{"compound": "gas-phase dissociation SiH2(NCMe) → SiH(NCMe) + H", "system": "NCMe: acetonitrile", "method": "r2SCAN-D4//ωB97X-D3(BJ)", "remark": "not checked against measurements", "bond dissociation energy at 0 K [eV]": 2.91}
{"compound": "the gas-phase dissociation GeCl2(OtBu) → GeCl(OtBu) + Cl", "method": "ωB97M-V//ωB97X-D3(BJ)", "remark": "not checked against measurements", "bond dissociation energy at 0 K [eV]": 1.85}
{"compound": "the gas-phase dissociation C2H5F → CH2F + CH3", "system": "parent molecule: fluoroethane", "method": "ωB97M-V//ωB97X-D3(BJ)", "remark": "not checked against measurements", "bond dissociation energy at 0 K [eV]": 3.94}
{"compound": "removal of CO from gaseous Co(SiCl₃)(CO)₂ to leave Co(SiCl₃)(CO)", "method": "r2SCAN-D4//ωB97X-D3(BJ)", "remark": "not checked against measurements; a ground state's spin is unsure", "bond dissociation energy at 0 K [eV]": 1.37}
{"compound": "the gas-phase dissociation BH(OMe)2 → BH(OMe) + OCH3", "method": "PBE0-D3(BJ)//ωB97X-D3(BJ)", "remark": "not checked against measurements", "bond dissociation energy at 0 K [eV]": 5.57}
{"compound": "removal of NH₂ from gaseous AlCl(NH₂)₂ to leave AlCl(NH₂)", "method": "PBE0-D3(BJ)//ωB97X-D3(BJ)", "remark": "not checked against measurements", "bond dissociation energy at 0 K [eV]": 4.37}
{"compound": "removal of OH from gaseous MnO(OH) to leave MnO", "method": "CCSD(T)//ωB97X-D3(BJ)", "remark": "not checked against measurements", "bond dissociation energy at 0 K [eV]": 3.74}
{"compound": "the gas-phase dissociation Si(NMe2)2(NEtMe) → Si(NMe2)(NEtMe) + NMe2", "method": "PBE0-D3(BJ)//ωB97X-D3(BJ)", "remark": "not checked against measurements", "bond dissociation energy at 0 K [eV]": 2.02}
{"compound": "the gas-phase dissociation InCl(PH3) → InCl + PH3", "method": "B2GP-PLYP-D3(BJ)//ωB97X-D3(BJ)", "remark": "not checked against measurements", "bond dissociation energy at 0 K [eV]": 0.23}
{"compound": "dissociation of ZrH₃ into ZrH₂ and H in the gas phase", "method": "CCSD(T)//ωB97X-D3(BJ)", "remark": "not checked against measurements", "bond dissociation energy at 0 K [eV]": 3.15}
{"compound": "the gas-phase dissociation Sn(OH)(dmap) → Sn(OH) + dmap", "system": "dmap: 1-dimethylamino-2-propoxo", "method": "B2GP-PLYP-D3(BJ)//ωB97X-D3(BJ)", "remark": "not checked against measurements", "bond dissociation energy at 0 K [eV]": 4.38}
{"compound": "the gas-phase dissociation IrCl → Ir + Cl", "method": "r2SCAN-D4//ωB97X-D3(BJ)", "remark": "not checked against measurements", "bond dissociation energy at 0 K [eV]": 3.71}
{"compound": "gas-phase dissociation 4-MeOC6H4NH2 → C6H6N (SMILES Nc1cc[c]cc1) + OCH3", "system": "parent molecule: 4-methoxyaniline", "method": "PBE0-D3(BJ)//ωB97X-D3(BJ)", "remark": "not checked against measurements", "bond dissociation energy at 0 K [eV]": 4.15}
{"compound": "gas-phase dissociation GeMe(OH) → GeMe + OH", "method": "B2GP-PLYP-D3(BJ)//ωB97X-D3(BJ)", "remark": "not checked against measurements", "bond dissociation energy at 0 K [eV]": 4.40}
{"compound": "dissociation of MoHF₅ into MoHF₄ and F in the gas phase", "method": "B2GP-PLYP-D3(BJ)//ωB97X-D3(BJ)", "remark": "not checked against measurements", "bond dissociation energy at 0 K [eV]": 3.39}
{"compound": "the gas-phase dissociation In(O2CH) → In + O2CH", "method": "r2SCAN-D4//ωB97X-D3(BJ)", "remark": "not checked against measurements", "bond dissociation energy at 0 K [eV]": 4.24}
{"compound": "reaction ReCl(g) → Re(g) + Cl(g)", "method": "PBE0-D3(BJ)//ωB97X-D3(BJ)", "remark": "not checked against measurements; includes a large, rough spin-orbit shift; a ground state's spin is unsure", "bond dissociation energy at 0 K [eV]": 3.49}
{"compound": "gas-phase dissociation HfH(NMe2)2 → Hf(NMe2)2 + H", "method": "r2SCAN-D4//ωB97X-D3(BJ)", "remark": "not checked against measurements", "bond dissociation energy at 0 K [eV]": 3.33}
{"compound": "dissociation of AuCl(PF₃) into Au(PF₃) and Cl in the gas phase", "method": "B2GP-PLYP-D3(BJ)//ωB97X-D3(BJ)", "remark": "not checked against measurements", "bond dissociation energy at 0 K [eV]": 4.51}
{"compound": "removal of NH₃ from gaseous HfCl₂(NH₃) to leave HfCl₂", "method": "PBE0-D3(BJ)//ωB97X-D3(BJ)", "remark": "not checked against measurements", "bond dissociation energy at 0 K [eV]": 0.88}
{"compound": "removal of AsH₃ from gaseous MoCl₅(AsH₃) to leave MoCl₅", "method": "ωB97M-V//ωB97X-D3(BJ)", "remark": "not checked against measurements", "bond dissociation energy at 0 K [eV]": 0.41}
{"compound": "removal of H₂O from gaseous AlCl(OH₂) to leave AlCl", "method": "r2SCAN-D4//ωB97X-D3(BJ)", "remark": "not checked against measurements", "bond dissociation energy at 0 K [eV]": 0.34}
{"compound": "gas-phase dissociation MoMe(CO)2 → Mo(CO)2 + CH3", "method": "ωB97M-V//ωB97X-D3(BJ)", "remark": "not checked against measurements; a ground state's spin is unsure", "bond dissociation energy at 0 K [eV]": 2.58}
{"compound": "gas-phase dissociation W(CO)5(CNMe) → W(CO)4(CNMe) + CO", "system": "CNMe: methyl isocyanide", "method": "ωB97M-V//ωB97X-D3(BJ)", "remark": "not checked against measurements", "bond dissociation energy at 0 K [eV]": 1.88}